Calculated properties

## Li2O6SiW (space group R3)
r²SCAN results
length of lattice vector a: 4.894 Å
cell parameter along the c axis: 13.99 Å
mass per unit volume: 5.525 g/cm³
average nearest-neighbor distance: 1.847 Å